Simulation summary

When TiTaCo2AlNi3 (space group Pmm2, #25) is calculated with MACE-MPA-0 (machine-learned potential) (remark: doubtful: the cell and its end members may not have kept one structure), the enthalpy of mixing ΔH_mix from the Pmm2 end members TiTaCo2Al4 and TiTaCo2Ni4 is -37.41 meV/atom.